Relaxed structures from a DFT study of these cases:
- RuO4 adsorbed on a full inhibitor layer of 1-octanethiol (bound by OctSH → C8H17S* + ½ H2; 6.1 per nm²) on bare Cu(111)
- the reaction RuO4 → RuO3* + O* at a full inhibitor layer of 1-octanethiol (bound by OctSH → C8H17S* + ½ H2; 6.1 per nm²) on bare Cu(111)
- the reaction [C8H17S]* + RuO4 → [C8H17S]ORuO3* at a full inhibitor layer of 1-octanethiol (bound by OctSH → C8H17S* + ½ H2; 6.1 per nm²) on bare Cu(111)
- RuO4 adsorbed on a full inhibitor layer of 1-octanethiol (bound by OctSH → C8H17S* + ½ H2; 6.1 per nm²), less one molecule per cell, on bare Cu(111)
- the reaction RuO4 → RuO3* + O* at a full inhibitor layer of 1-octanethiol (bound by OctSH → C8H17S* + ½ H2; 6.1 per nm²), less one molecule per cell, on bare Cu(111)

They can include metastable forms and reference structures, such as a clean host or a free molecule. Learned potentials proposed many of the starting structures, and made any amorphous part.

A slab (C64Cu108H136S8), relaxed in r2SCAN+rVV10 with the first 54 atoms held:
316
Lattice="13.0813 0 0 -6.5407 11.3288 0 0 0 32.5" pbc="T T F"
Cu 2.907 0 6
Cu 7.267 0 6
Cu 11.628 0 6
Cu 0.727 1.259 6
Cu 5.087 1.259 6
Cu 9.448 1.259 6
Cu -1.454 2.518 6
Cu 2.907 2.518 6
Cu 7.267 2.518 6
Cu 0.727 3.776 6
Cu 5.087 3.776 6
Cu 9.448 3.776 6
Cu -1.454 5.035 6
Cu 2.907 5.035 6
Cu 7.267 5.035 6
Cu -3.634 6.294 6
Cu 0.727 6.294 6
Cu 5.087 6.294 6
Cu -1.454 7.553 6
Cu 2.907 7.553 6
Cu 7.267 7.553 6
Cu -3.634 8.811 6
Cu 0.727 8.811 6
Cu 5.087 8.811 6
Cu -5.814 10.07 6
Cu -1.453 10.07 6
Cu 2.907 10.07 6
Cu 1.454 0 8.056
Cu 5.814 0 8.056
Cu 10.174 0 8.056
Cu -0.727 1.259 8.056
Cu 3.634 1.259 8.056
Cu 7.994 1.259 8.056
Cu 1.454 2.518 8.056
Cu 5.814 2.518 8.056
Cu 10.174 2.518 8.056
Cu -0.727 3.776 8.056
Cu 3.634 3.776 8.056
Cu 7.994 3.776 8.056
Cu -2.907 5.035 8.056
Cu 1.454 5.035 8.056
Cu 5.814 5.035 8.056
Cu -0.727 6.294 8.056
Cu 3.634 6.294 8.056
Cu 7.994 6.294 8.056
Cu -2.907 7.553 8.056
Cu 1.454 7.553 8.056
Cu 5.814 7.553 8.056
Cu -5.087 8.811 8.056
Cu -0.727 8.811 8.056
Cu 3.634 8.811 8.056
Cu -2.907 10.07 8.056
Cu 1.454 10.07 8.056
Cu 5.814 10.07 8.056
Cu 2.165 1.248 10.139
Cu 6.527 1.235 10.128
Cu 10.89 1.233 10.139
Cu -0.005 2.516 10.092
Cu 4.342 2.495 10.072
Cu 8.72 2.502 10.097
Cu 2.163 3.75 10.111
Cu 6.535 3.751 10.093
Cu 10.888 3.753 10.104
Cu -0.012 5.036 10.079
Cu 4.341 5.021 10.069
Cu 8.703 5.029 10.088
Cu -2.183 6.293 10.131
Cu 2.173 6.312 10.111
Cu 6.549 6.277 10.12
Cu -0.002 7.531 10.108
Cu 4.357 7.548 10.086
Cu 8.726 7.525 10.107
Cu -2.185 8.802 10.129
Cu 2.168 8.791 10.119
Cu 6.537 8.794 10.132
Cu -4.36 10.058 10.09
Cu 0.011 10.071 10.106
Cu 4.385 10.056 10.125
Cu -2.18 11.31 10.096
Cu 2.176 11.319 10.09
Cu 6.542 11.318 10.101
Cu 5.092 1.278 12.145
Cu 7.23 2.527 12.116
Cu 11.603 2.536 12.135
Cu 0.715 3.783 12.14
Cu 5.059 3.78 12.093
Cu 9.422 3.764 12.132
Cu -1.467 4.992 12.12
Cu 2.928 5.039 12.086
Cu 5.075 6.242 12.087
Cu -3.628 8.783 12.147
Cu -5.803 10.109 12.118
Cu -1.448 10.116 12.123
Cu 2.907 10.065 12.072
Cu -3.63 11.273 12.128
Cu 9.456 1.25 12.181
Cu 0.728 1.281 12.152
Cu 2.889 2.596 12.178
Cu 7.205 4.958 12.183
Cu -3.588 6.257 12.177
Cu 0.78 6.29 12.165
Cu 7.264 7.428 12.159
Cu -1.45 7.488 12.183
Cu 2.913 7.53 12.207
Cu 0.746 8.808 12.152
Cu 5.122 8.757 12.197
Cu 5.081 11.248 12.198
Cu 0.736 11.297 12.201
S 3.633 1.339 13.89
S 7.923 8.728 13.88
S -0.746 8.768 13.911
S 8.086 1.079 14.007
S 12.404 1.118 13.957
S 0.154 5.058 13.963
S 8.741 5.062 13.971
S 3.984 8.208 14.081
H 4.257 5.873 14.687
H 9.976 3.117 14.78
H 1.868 3.582 14.861
H 5.765 6.781 14.886
H 0.981 7.428 14.912
H 2.675 10.454 14.899
H -5.425 11.124 14.892
H -3.32 7.662 15.016
C 4.687 6.808 15.062
H 5.605 1.922 15.184
C 9.723 4.088 15.211
C 9.031 0.13 15.284
C 0.468 0.569 15.306
C 1.292 4.413 15.279
C 0.366 8.244 15.294
C -4.095 8.356 15.346
H 10.001 0.626 15.38
C 4.552 1.783 15.44
H -2.431 4.65 15.353
H 1.085 1.437 15.547
H 1.984 5.228 15.519
H 1.014 9.092 15.516
H -3.619 9.301 15.626
H 4.134 2.739 15.771
H 7.724 6.824 16.13
H -1.688 11.108 16.128
H -0.192 3.176 16.209
H -1.103 6.984 16.2
H 5.671 10.503 16.232
H 8.044 3.334 16.309
C 12.785 0.067 16.512
H 3.275 0.442 16.516
C 4.342 0.689 16.469
C 8.941 3.936 16.5
C 0.482 3.994 16.49
C 4.364 7.011 16.531
C -0.454 7.819 16.493
C 8.153 7.772 16.47
H 0.769 10.955 16.481
C 8.292 0.1 16.608
H 3.286 7.184 16.645
H 7.308 8.433 16.695
H 12.055 0.823 16.828
H -0.164 4.823 16.799
H 8.592 4.916 16.838
H -1.12 8.637 16.798
H 8.093 1.124 16.941
H 4.857 7.924 16.888
H 4.248 4.926 17.06
H 10.154 2.319 17.261
H 5.846 5.618 17.256
H 2.779 9.672 17.321
H 2.016 2.748 17.363
C 4.778 5.827 17.396
H 1.076 6.577 17.368
H -5.159 10.341 17.37
H -3.269 6.858 17.494
C 9.786 3.298 17.598
C 1.362 3.578 17.663
C 0.423 7.406 17.669
C -4.093 7.545 17.726
C 2.556 10.688 17.673
C -5.903 11.084 17.679
H 10.681 3.913 17.766
H 3.53 11.179 17.793
H 1.206 0.656 17.941
C 4.816 1.073 17.866
H 5.883 1.325 17.851
H 2.033 4.408 17.929
H 1.093 8.231 17.937
H -3.616 8.488 18.028
H 4.291 1.982 18.189
H -0.106 2.335 18.633
H 7.707 6.048 18.595
H -1.048 6.159 18.626
H -1.423 10.39 18.565
H 5.875 9.673 18.656
H 8.143 2.52 18.76
H -3.042 11.007 18.832
C 9.037 3.138 18.915
C 0.551 3.176 18.887
C 4.485 6.072 18.87
C -0.388 6.997 18.891
C 8.181 6.991 18.892
H 0.881 10.141 18.921
C 6.434 10.585 18.909
C -1.981 11.286 18.871
H 3.42 6.316 18.989
C 1.86 10.627 19.026
H 7.356 7.675 19.124
H 12.217 0 19.194
H -0.118 4.001 19.161
H 8.67 4.117 19.242
H 5.034 6.963 19.204
H -1.057 7.821 19.174
H 8.191 0.317 19.372
H 4.268 4.013 19.458
H 5.893 4.639 19.65
H 10.27 1.553 19.695
H 2.894 8.875 19.733
H 2.092 1.991 19.815
C 4.833 4.899 19.775
H 1.132 5.778 19.807
H -4.984 9.573 19.832
H -3.247 6.06 19.905
C 9.895 2.534 20.018
C 1.411 2.81 20.088
C 0.472 6.61 20.084
C 9.024 6.764 20.139
C 2.681 9.896 20.081
C -5.744 10.315 20.105
H 10.786 3.16 20.163
H 3.659 10.384 20.178
C 4.927 0.319 20.303
H 2.057 3.66 20.345
H 1.137 7.444 20.338
H 5.983 0.614 20.351
H -3.558 7.703 20.418
H -5.191 11.228 20.356
H 4.353 1.203 20.61
H -1.3 9.627 20.969
H -0.056 1.565 21.056
H 7.736 5.302 21.059
H -1 5.381 21.063
H 6.009 8.924 21.072
H 8.267 1.775 21.212
C 4.546 5.186 21.242
H -2.927 10.222 21.237
C 0.596 2.411 21.309
C 9.17 2.386 21.348
C -0.341 6.225 21.311
C 8.231 6.244 21.329
C 6.569 9.836 21.327
C -1.869 10.513 21.284
H 3.486 5.452 21.357
H 1.026 9.37 21.364
C 2.015 9.841 21.449
H -0.079 3.234 21.576
H 5.112 6.074 21.556
H 7.421 6.945 21.563
H -1.013 7.053 21.577
H 5.809 10.585 21.589
H 8.816 3.369 21.68
H 1.826 10.863 21.801
H 4.308 3.141 21.854
H 10.366 0.774 22.117
H 5.933 3.758 22.055
H 3.013 8.069 22.14
H 2.134 1.237 22.239
C 4.875 4.024 22.17
H 1.168 5.02 22.249
H 9.878 5.299 22.331
H -4.875 8.825 22.283
C 10.04 1.772 22.437
C 1.452 2.052 22.515
H 10.956 2.365 22.538
C 0.517 5.86 22.514
C 2.845 9.097 22.486
H 3.838 9.555 22.545
C 7.444 9.567 22.544
C 9.091 6.026 22.567
H 1.186 6.696 22.743
C -1.506 10.852 22.724
H 2.095 2.903 22.767
H -3.466 6.958 22.812
H -5.09 10.478 22.806
H -0.45 11.143 22.768
H 4.463 0.404 23.043
H -1.201 8.807 23.363
H -0.053 0.834 23.494
H 7.757 4.625 23.548
H -0.976 4.668 23.544
H 6.084 8.176 23.502
C 4.574 4.337 23.629
H 8.393 1.142 23.7
C 0.628 1.655 23.732
C -0.304 5.507 23.746
C 6.641 9.086 23.744
H -2.82 9.423 23.691
C -1.761 9.693 23.677
C 9.339 1.684 23.784
H 3.517 4.587 23.764
C 8.291 5.553 23.771
H 1.201 8.658 23.838
C 2.207 9.085 23.869
H 5.159 5.194 23.973
H 0.02 2.493 24.08
H 7.546 6.297 24.058
H -0.926 6.352 24.057
H 5.912 9.839 24.054
H 9.111 2.681 24.169
H 4.804 3.492 24.281
H 2.116 10.1 24.264
H 9.953 1.172 24.527
H 1.261 1.334 24.563
H 0.332 5.231 24.59
H 8.932 5.371 24.636
H 2.794 8.501 24.58
H 7.282 8.87 24.602
H -1.461 9.93 24.7

A slab (C64Cu108H136O4RuS8, net moment 0.8 μB), relaxed in r2SCAN+rVV10 with the first 54 atoms held:
321
Lattice="13.0813 0 0 -6.5407 11.3288 0 0 0 32.5" pbc="T T F"
Cu 2.907 0 6
Cu 7.267 0 6
Cu 11.628 0 6
Cu 0.727 1.259 6
Cu 5.087 1.259 6
Cu 9.448 1.259 6
Cu -1.454 2.518 6
Cu 2.907 2.518 6
Cu 7.267 2.518 6
Cu 0.727 3.776 6
Cu 5.087 3.776 6
Cu 9.448 3.776 6
Cu -1.454 5.035 6
Cu 2.907 5.035 6
Cu 7.267 5.035 6
Cu -3.634 6.294 6
Cu 0.727 6.294 6
Cu 5.087 6.294 6
Cu -1.454 7.553 6
Cu 2.907 7.553 6
Cu 7.267 7.553 6
Cu -3.634 8.811 6
Cu 0.727 8.811 6
Cu 5.087 8.811 6
Cu -5.814 10.07 6
Cu -1.453 10.07 6
Cu 2.907 10.07 6
Cu 1.454 0 8.056
Cu 5.814 0 8.056
Cu 10.174 0 8.056
Cu -0.727 1.259 8.056
Cu 3.634 1.259 8.056
Cu 7.994 1.259 8.056
Cu 1.454 2.518 8.056
Cu 5.814 2.518 8.056
Cu 10.174 2.518 8.056
Cu -0.727 3.776 8.056
Cu 3.634 3.776 8.056
Cu 7.994 3.776 8.056
Cu -2.907 5.035 8.056
Cu 1.454 5.035 8.056
Cu 5.814 5.035 8.056
Cu -0.727 6.294 8.056
Cu 3.634 6.294 8.056
Cu 7.994 6.294 8.056
Cu -2.907 7.553 8.056
Cu 1.454 7.553 8.056
Cu 5.814 7.553 8.056
Cu -5.087 8.811 8.056
Cu -0.727 8.811 8.056
Cu 3.634 8.811 8.056
Cu -2.907 10.07 8.056
Cu 1.454 10.07 8.056
Cu 5.814 10.07 8.056
Cu 2.176 1.237 10.133
Cu 10.906 1.248 10.115
Cu 6.536 1.259 10.126
Cu 0.009 2.516 10.102
Cu 4.351 2.525 10.097
Cu 8.712 2.524 10.114
Cu 6.513 3.728 10.117
Cu 10.901 3.748 10.114
Cu 2.163 3.758 10.1
Cu -0.001 5.021 10.087
Cu 4.364 5.025 10.129
Cu 8.719 5.025 10.068
Cu -2.186 6.302 10.112
Cu 2.158 6.298 10.095
Cu 6.517 6.292 10.108
Cu -0.002 7.53 10.097
Cu 4.358 7.526 10.102
Cu 8.708 7.524 10.126
Cu -2.184 8.799 10.123
Cu 2.172 8.813 10.136
Cu 6.538 8.802 10.141
Cu -4.359 10.055 10.106
Cu -0.007 10.061 10.074
Cu 4.354 10.07 10.093
Cu -2.186 11.305 10.098
Cu 2.189 11.315 10.088
Cu 6.548 11.304 10.093
Cu 7.308 4.996 12.008
Cu 0.732 1.263 12.138
Cu 5.085 1.257 12.108
Cu 9.498 1.277 12.116
Cu 2.872 2.56 12.147
Cu -1.452 5.035 12.086
Cu 2.822 5.042 12.099
Cu 2.866 7.522 12.143
Cu -3.595 8.758 12.14
Cu 0.718 8.797 12.138
Cu 5.073 8.823 12.115
Cu -1.443 10.115 12.144
Cu 0.707 11.277 12.075
Cu 5.108 11.278 12.126
Cu -1.442 2.575 12.172
Cu 0.716 3.77 12.183
Cu 9.509 3.773 12.171
Cu -3.612 6.258 12.183
Cu 0.705 6.305 12.174
Cu -1.458 7.485 12.17
Cu 7.241 7.508 12.17
Cu -5.812 10.099 12.169
Cu 2.895 10.148 12.184
Cu -3.638 11.252 12.175
Cu 7.31 2.492 12.262
Cu 5.043 3.734 12.286
Cu 5.049 6.346 12.287
O 4.148 5.054 13.372
O 6.644 3.889 13.537
O 6.412 6.713 13.813
S 8.16 1.019 13.906
S 12.315 1.264 13.9
S 3.666 1.363 13.885
S 3.628 8.839 13.886
S -0.77 8.863 13.91
S 0.489 5.051 14.049
S -4.814 9.135 13.964
S 9.125 5.087 14.184
Ru 6.909 5.274 14.824
H 2.444 6.136 14.995
H 0.974 2.382 15.124
H 9.703 2.39 15.133
H 5.321 2.643 15.086
H 2.555 4.392 15.133
H 1.04 9.872 15.138
H 5.349 9.929 15.163
H 1.072 0.619 15.303
H 5.507 0.899 15.349
C 0.396 1.477 15.325
C 4.787 1.721 15.321
H -1.898 5.239 15.316
C 1.879 5.24 15.261
H -2.68 6.824 15.276
H 5.403 8.162 15.341
C 4.747 9.035 15.349
C 9.187 1.458 15.378
H 0.981 8.113 15.367
C 0.381 9.026 15.351
H -3.575 10.652 15.388
H 9.934 0.665 15.457
C -2.844 5.765 15.487
H -2.98 8.996 15.465
C -3.883 9.607 15.473
H 3.289 2.666 16.528
O 6.526 5.044 16.462
C -0.384 1.566 16.622
C 8.346 1.578 16.631
C 3.982 1.821 16.601
H 7.68 2.445 16.553
H -1.028 2.454 16.594
H 7.87 8.355 16.611
C 3.924 9.137 16.618
C -0.413 9.212 16.63
H 3.309 10.045 16.589
H -1.003 10.135 16.565
H 7.7 0.696 16.722
H 12.024 0.703 16.7
H 3.361 0.926 16.716
C 1.285 5.316 16.654
H 0.59 6.164 16.712
H 3.222 8.297 16.66
H -1.135 8.393 16.724
C -4.734 9.338 16.701
H -5.552 10.066 16.747
H 0.675 4.423 16.836
H 9.247 4.514 16.93
C 9.684 5.516 16.878
H 8.855 6.205 17.072
H 2.925 6.353 17.611
H 3.048 4.613 17.69
C 4.863 1.977 17.838
H 1.187 2.474 17.798
H 9.883 2.559 17.793
H 5.426 2.916 17.775
C 2.333 5.442 17.758
H 5.505 9.961 17.837
H 1.189 10.061 17.81
H 1.16 0.727 17.872
H 9.883 0.815 17.929
H 5.607 1.17 17.853
C 0.512 1.612 17.856
C 9.22 1.688 17.877
H -1.597 4.857 17.869
H -1.796 6.597 17.865
H 5.383 8.213 17.904
H 1.049 8.32 17.936
C 4.786 9.134 17.877
C 0.46 9.245 17.88
C -2.346 5.652 17.975
H -3.166 8.583 17.957
C -3.908 9.39 17.98
H -3.331 10.323 18.014
C -0.293 1.675 19.148
C 4.052 1.93 19.127
H -0.926 2.572 19.137
H 3.303 2.732 19.117
H 7.785 2.684 19.135
C 1.683 5.457 19.135
H 3.38 10.18 19.129
H -0.942 10.332 19.105
H 12.095 0.824 19.182
H 7.717 0.936 19.212
H 3.479 0.993 19.16
C 8.412 1.784 19.163
H 0.974 6.294 19.192
H 7.76 8.335 19.217
H 3.214 8.44 19.17
H -1.104 8.592 19.201
C 3.958 9.246 19.151
C -4.745 9.27 19.244
C -0.363 9.4 19.154
H 1.073 4.551 19.251
H -5.489 10.077 19.264
H 9.496 4.677 19.434
C -2.979 5.589 19.359
H -3.685 6.423 19.467
H 3.264 6.46 20.209
H 3.37 4.713 20.253
C 2.66 5.548 20.301
H 1.213 0.79 20.408
H 9.91 0.894 20.422
H 5.659 1.249 20.382
C 0.564 1.676 20.406
C 9.278 1.792 20.415
C 4.898 2.04 20.388
H 1.242 2.538 20.386
H 9.974 2.64 20.378
H 5.452 2.988 20.376
H -1.287 4.771 20.411
H -1.348 6.521 20.415
H 5.371 8.266 20.444
C 4.79 9.198 20.425
C 0.474 9.384 20.425
H 5.53 10.009 20.407
H 1.206 10.201 20.394
C -1.975 5.623 20.501
H -3.179 8.503 20.503
H 1.065 8.459 20.455
C -3.906 9.325 20.512
H -3.309 10.246 20.509
C 1.95 5.539 21.648
H 12.149 0.841 21.71
H 3.525 0.996 21.675
H 7.765 1.012 21.728
C -0.254 1.705 21.69
C 8.475 1.85 21.707
C 4.085 1.941 21.671
H -0.904 2.591 21.687
H 3.325 2.732 21.684
H 7.861 2.759 21.717
H 1.325 4.638 21.719
H 1.25 6.384 21.695
H 3.217 8.496 21.714
H -1.082 8.669 21.728
C 3.961 9.302 21.697
C -0.354 9.49 21.699
H 3.383 10.235 21.681
H -0.949 10.413 21.676
H 7.775 8.331 21.813
C -4.724 9.262 21.793
H -5.463 10.073 21.792
C -2.636 5.597 21.873
H 9.813 4.703 21.953
H -3.317 6.454 21.963
H 3.578 4.746 22.806
C 2.885 5.594 22.848
H 3.508 6.494 22.782
H 1.263 0.836 22.938
H 9.956 0.897 22.936
H 5.686 1.233 22.913
C 0.6 1.71 22.95
C 4.932 2.029 22.933
H 1.265 2.581 22.928
H 10.052 2.639 22.935
H 5.495 2.97 22.924
H -0.956 4.766 22.924
H -1.01 6.513 22.938
H 5.53 10.066 22.948
H 1.219 10.28 22.93
C 9.342 1.805 22.958
C -1.639 5.618 23.024
H 5.388 8.325 22.97
H 1.091 8.54 22.969
C 4.799 9.249 22.968
C 0.494 9.459 22.963
H -3.278 10.279 23.01
H -3.142 8.539 23.053
C -3.871 9.358 23.05
C -0.215 1.721 24.235
C 4.118 1.93 24.216
C 8.538 1.851 24.25
C 2.135 5.583 24.174
H 1.458 6.439 24.248
C 3.973 9.334 24.244
C -0.322 9.545 24.246
H 12.211 0.848 24.295
H 3.557 0.992 24.256
H 7.85 1.003 24.317
H -0.85 2.61 24.291
H 3.394 2.746 24.289
H 7.938 2.763 24.306
H 1.525 4.679 24.271
H 3.262 8.506 24.309
H -1.009 8.7 24.333
C -4.684 9.325 24.337
H 3.396 10.262 24.282
H -0.923 10.459 24.271
C -2.307 5.587 24.391
H 7.816 8.401 24.409
H -5.39 10.159 24.378
H 10.166 4.685 24.509
H -2.969 6.447 24.524
H 2.816 5.62 25.026
H 0.429 1.716 25.117
H 9.188 1.823 25.127
H 4.758 1.973 25.1
H 4.607 9.299 25.133
H 0.322 9.544 25.128
H -1.573 5.603 25.199
H -4.043 9.387 25.218

A slab (C64Cu108H136O4RuS8), relaxed in r2SCAN+rVV10 with the first 54 atoms held:
321
Lattice="13.0813 0 0 -6.5407 11.3288 0 0 0 32.5" pbc="T T F"
Cu 2.907 0 6
Cu 7.267 0 6
Cu 11.628 0 6
Cu 0.727 1.259 6
Cu 5.087 1.259 6
Cu 9.448 1.259 6
Cu -1.454 2.518 6
Cu 2.907 2.518 6
Cu 7.267 2.518 6
Cu 0.727 3.776 6
Cu 5.087 3.776 6
Cu 9.448 3.776 6
Cu -1.454 5.035 6
Cu 2.907 5.035 6
Cu 7.267 5.035 6
Cu -3.634 6.294 6
Cu 0.727 6.294 6
Cu 5.087 6.294 6
Cu -1.454 7.553 6
Cu 2.907 7.553 6
Cu 7.267 7.553 6
Cu -3.634 8.811 6
Cu 0.727 8.811 6
Cu 5.087 8.811 6
Cu -5.814 10.07 6
Cu -1.453 10.07 6
Cu 2.907 10.07 6
Cu 1.454 0 8.056
Cu 5.814 0 8.056
Cu 10.174 0 8.056
Cu -0.727 1.259 8.056
Cu 3.634 1.259 8.056
Cu 7.994 1.259 8.056
Cu 1.454 2.518 8.056
Cu 5.814 2.518 8.056
Cu 10.174 2.518 8.056
Cu -0.727 3.776 8.056
Cu 3.634 3.776 8.056
Cu 7.994 3.776 8.056
Cu -2.907 5.035 8.056
Cu 1.454 5.035 8.056
Cu 5.814 5.035 8.056
Cu -0.727 6.294 8.056
Cu 3.634 6.294 8.056
Cu 7.994 6.294 8.056
Cu -2.907 7.553 8.056
Cu 1.454 7.553 8.056
Cu 5.814 7.553 8.056
Cu -5.087 8.811 8.056
Cu -0.727 8.811 8.056
Cu 3.634 8.811 8.056
Cu -2.907 10.07 8.056
Cu 1.454 10.07 8.056
Cu 5.814 10.07 8.056
Cu 10.884 1.25 10.131
Cu 0.004 2.507 10.099
Cu 4.354 2.522 10.13
Cu 8.702 2.506 10.084
Cu -2.162 3.748 10.091
Cu 2.173 3.739 10.123
Cu 6.509 3.745 10.11
Cu 0 5.018 10.083
Cu 4.36 5.019 10.135
Cu 8.725 5.038 10.061
Cu -2.181 6.298 10.129
Cu 2.168 6.28 10.102
Cu 6.519 6.288 10.093
Cu 0.002 7.528 10.094
Cu 4.353 7.524 10.087
Cu 8.732 7.526 10.115
Cu -2.168 8.799 10.113
Cu 2.169 8.805 10.127
Cu 6.521 8.801 10.094
Cu -4.365 10.053 10.093
Cu -0.003 10.079 10.101
Cu 4.347 10.076 10.086
Cu -2.196 11.319 10.129
Cu 2.176 11.315 10.113
Cu 6.532 11.317 10.075
Cu 2.18 1.236 10.162
Cu 6.532 1.252 10.15
Cu 7.345 5.034 12.015
Cu 0.703 1.251 12.142
Cu 9.493 3.768 12.06
Cu -1.467 5.007 12.102
Cu 2.851 5.004 12.134
Cu 0.72 6.286 12.149
Cu 2.866 7.49 12.138
Cu 7.285 7.562 12.089
Cu -3.601 8.736 12.121
Cu 0.726 8.792 12.127
Cu 5.039 8.813 12.098
Cu -1.448 10.122 12.148
Cu 7.171 10.061 12.083
Cu 5.071 11.289 12.139
Cu 5.11 1.258 12.162
Cu 9.45 1.291 12.162
Cu 2.89 2.499 12.234
Cu -1.47 2.569 12.178
Cu 7.284 2.564 12.182
Cu 0.722 3.743 12.161
Cu 5.054 6.332 12.236
Cu -1.452 7.469 12.171
Cu 2.897 10.13 12.163
Cu -3.673 11.257 12.221
Cu 0.73 11.286 12.182
Cu 5.08 3.737 12.331
Cu -3.593 6.227 12.251
O 4.185 5.068 13.41
O 6.802 4.021 13.605
O 6.4 6.892 13.632
S 12.273 1.261 13.918
S -0.753 8.799 13.878
S 3.567 8.8 13.876
S -4.496 9.824 13.857
S 8.101 1.071 13.975
S 3.93 1.566 14.041
S 0.363 5.034 13.984
S 9.019 6.046 14.509
Ru 6.851 5.475 14.796
H 5.66 8.378 15.008
H 1.153 0.607 15.145
H 2.304 4.101 15.089
H 2.339 5.857 15.129
H 0.915 2.363 15.171
H 5.874 2.461 15.158
H 0.999 7.814 15.192
H 10.07 1.104 15.337
C 0.417 1.4 15.298
H 9.64 3.843 15.31
H -2.081 4.989 15.306
C 1.693 4.988 15.27
C 0.382 8.704 15.334
C 4.758 8.919 15.296
H 1.024 9.585 15.274
H 2.784 10.831 15.334
C 9.121 0.571 15.428
C 4.808 2.492 15.39
H 4.47 3.531 15.354
H -2.887 8.946 15.353
H 4.988 9.984 15.391
C -3.685 9.675 15.498
C 9.943 4.865 15.564
H -3.237 10.654 15.693
O 6.306 5.505 16.402
H 3.919 7.279 16.383
H 8.062 8.244 16.392
C 4.104 8.348 16.539
H 4.842 0.761 16.645
C -0.287 1.28 16.635
C 1.013 4.958 16.624
H -1.07 7.784 16.614
C -0.406 8.659 16.627
C -4.621 9.242 16.609
H 12.213 0.35 16.654
C 8.413 0.91 16.724
C 4.495 1.802 16.704
H -1.012 2.097 16.741
H 0.32 4.109 16.66
H 0.391 5.854 16.741
H 3.127 8.823 16.684
H -1.053 9.54 16.692
H -5.482 9.917 16.677
H 7.442 0.401 16.769
H 3.407 1.749 16.839
H 8.196 1.985 16.751
C 9.641 5.239 17.008
H -3.18 6.295 17.149
H 8.559 5.174 17.17
H 1.406 0.479 17.707
H 2.608 3.955 17.661
H 5.87 7.952 17.706
C 0.673 1.286 17.822
H 1.248 2.219 17.832
H 6.208 2.513 17.817
C 1.994 4.856 17.781
H 2.695 5.699 17.752
H 1.19 7.762 17.78
H -2.998 8.544 17.83
C 4.95 8.54 17.794
C 9.262 0.525 17.932
H 10.228 1.04 17.876
C 5.121 2.458 17.934
H 10.14 3.35 17.943
C 0.492 8.604 17.859
C -3.847 9.23 17.925
H 1.11 9.509 17.897
H 5.253 9.593 17.876
H 2.954 10.782 17.892
H 4.778 3.495 18.025
H -1.65 4.545 18.011
C 10.344 4.419 18.083
H -3.407 10.224 18.094
H 3.897 7.088 18.979
H 8.011 7.827 19.007
H 12.412 0.207 19.107
H 5.13 0.634 19.069
C -0.062 1.121 19.145
H 0.555 3.995 19.128
C 1.284 4.816 19.127
H -0.907 7.564 19.118
C 4.193 8.141 19.056
H 3.259 8.714 19.11
C -4.662 8.836 19.147
C 4.768 1.666 19.188
C -0.307 8.486 19.15
H -1.029 9.31 19.209
H 7.553 9.503 19.244
H 7.607 0.376 19.303
C 8.596 0.853 19.259
H 3.674 1.584 19.261
H -0.774 1.949 19.267
H 8.411 1.935 19.311
H 0.697 5.735 19.257
H 8.778 4.667 19.532
C 9.856 4.866 19.458
H -3.12 5.957 19.529
H 2.788 3.705 20.178
H 1.551 0.222 20.253
C 2.232 4.643 20.302
H 2.986 5.439 20.284
H 1.316 7.698 20.33
H 5.878 7.716 20.326
H -2.994 8.178 20.336
C 4.983 8.348 20.342
H 10.411 0.897 20.411
C 0.853 1.062 20.361
H 1.471 1.966 20.398
H 6.402 2.306 20.442
C 0.555 8.485 20.405
C -3.83 8.883 20.424
H 5.346 9.384 20.38
H 3.071 10.672 20.405
C 9.424 0.423 20.461
C 5.31 2.229 20.495
H 1.108 9.432 20.462
H -3.37 9.877 20.518
H 10.479 3.139 20.591
H 4.94 3.251 20.641
C 10.569 4.232 20.642
H -1.439 4.455 20.585
H 5.294 0.344 21.53
H 12.536 0.023 21.625
H 3.781 7.038 21.561
H -0.781 7.332 21.633
H 8.03 7.571 21.615
C 4.178 8.06 21.604
H 3.299 8.716 21.631
C 0.085 0.922 21.668
H 3.822 1.272 21.719
C 4.916 1.366 21.687
H 0.76 3.858 21.664
C 1.53 4.641 21.652
C -0.248 8.293 21.683
C -4.616 8.576 21.689
H -1.027 9.063 21.745
H 7.778 0.289 21.841
C 8.771 0.757 21.794
H -0.607 1.769 21.771
H 8.597 1.84 21.85
H 0.995 5.591 21.787
H 7.616 9.266 21.768
H 8.956 4.465 22.049
C 10.021 4.726 21.974
H -3.02 5.824 21.992
H 2.977 3.452 22.689
C 2.483 4.421 22.818
H 3.284 5.169 22.775
H -4.884 11.325 22.804
H 10.584 0.791 22.939
C 0.978 0.852 22.9
H 1.617 1.741 22.929
H 1.413 7.6 22.858
H 5.844 7.556 22.86
H -2.949 7.943 22.887
C 4.984 8.234 22.884
C 0.602 8.332 22.945
H 5.406 9.247 22.903
H 3.243 10.568 22.923
C 9.599 0.317 22.993
C 5.415 1.877 23.032
H 6.507 1.954 23.008
C -3.77 8.664 22.953
H 1.092 9.311 23.016
H -3.293 9.652 22.999
H -1.26 4.453 23.112
H 5.044 2.894 23.196
H 10.727 3.084 23.168
C -2.319 4.18 23.187
H -1.177 11.288 24.038
C 0.192 0.745 24.199
H 3.898 0.916 24.249
C 4.989 0.977 24.184
H 1.006 3.724 24.244
C 1.796 4.477 24.174
H 3.758 6.986 24.172
H -0.67 7.076 24.17
H 8.06 7.425 24.217
C 4.179 7.995 24.154
C -0.196 8.061 24.213
C -4.566 8.419 24.226
H 3.345 8.697 24.235
H 6.103 11.18 24.207
C 8.946 0.642 24.329
H -0.468 1.608 24.33
H 1.333 5.454 24.338
H -0.99 8.8 24.345
H 7.708 9.149 24.332
H 7.974 0.15 24.423
H 8.779 1.718 24.431
C 10.191 4.691 24.502
H -2.847 5.782 24.55
H 9.142 4.402 24.612
H 2.498 4.299 24.991
H 4.799 8.111 25.046
H 0.852 0.696 25.068
H 5.363 1.335 25.144
H 0.438 8.088 25.102
H -3.935 8.486 25.115
H 9.566 0.321 25.168
H -2.344 4.297 25.362
